First-principles data

## SnAuNi2 (Fm-3m, #225)
MACE-MPA-0 (machine-learned potential) results
remark: without LO-TO splitting
maximum zone-center phonon frequency (no LO-TO splitting): 162 1/cm

## Al3Zn (I4/mmm, #139)
PBEsol results
D(E) averaged from about 0.2 eV below to about 0.2 eV above E_F: 0.371 states/eV per atom
⟨v_F⟩: 14.33 10⁵ m/s
VRH shear modulus G: 27.78 GPa
VRH Young's modulus: 74.95 GPa
elastic stiffness constant C11: 117.5 GPa
elastic stiffness constant C12: 71.36 GPa